Calculated properties

Cs2Zn3S4 [Ibam] / r2SCAN meta-GGA / atomic volume 26 Å³/atom
Sr4CoNbO8 [Cmmm] / r²SCAN+rVV10 / shear modulus G 85 GPa / Young's modulus 213 GPa
Co9Ge4B2 [I-42m], double counting: fixed, kelvin: 600 / r²SCAN+DMFT at 600 K with a fixed double counting, paramagnetic / charge gap of the paramagnetic DMFT solution 0.0 eV / DMFT mass renormalization 1.49
yttrium orthoborate [Cmcm], (010) facet / r2SCAN meta-GGA / surface formation energy 1.0 J/m²
BaMg5Sb4 [P-3m1], neutral magnesium-site vacancy (V_Mg), magnesium chemical potential at its upper limit / r²SCAN+rVV10 / E_f 1.9 eV
LuSF [R-3m] / r2SCAN meta-GGA / calculated density 6.84 g cm⁻³ / formation energy with respect to competing phases 22 meV atom⁻¹ / cohesion energy 5.95 eV per atom; vs measured: LuSF (hexagonal β, P63/mmc): density = 6.73 g/cm³ (X-ray density)
aluminium oxide [Cc], (010) facet, atoms: as cut / r²SCAN+rVV10 / semilocal ionization energy 6.31 eV / depth of the conduction band minimum below the vacuum level in semilocal DFT 1.74 eV; vs measured: Al2O3 (phase not stated): electron affinity = 1.92 eV
ScIrSi2 [Pnma] / r2SCAN meta-GGA / formation energy -0.9 eV per atom
SrPbTi2O6 [Amm2] / an optimally tuned hybrid (PBE-based) / optimally tuned short-range exact-exchange fraction 19.5 % / quadratic spread of the Wannier function used to tune the functional 2.30 Å²
Li5TaO5 [C2/m], hafnium atom occupying a tantalum lattice site (Hf_Ta) / the study of a defect (r²SCAN, along one configuration coordinate) / Huang–Rhys parameter S of the defect center 22.0 / width of the acceptor-related luminescence band at room temperature 0.752 eV
TaMnPd6 [P4/mmm] / r2SCAN meta-GGA (remark: the magnetic order is undecided) / net magnetic moment μ 0.6 μB/atom
Tb4Rh7Sb6 [Im-3m] / r²SCAN+rVV10 / shear modulus G 64 GPa / Young's modulus 165 GPa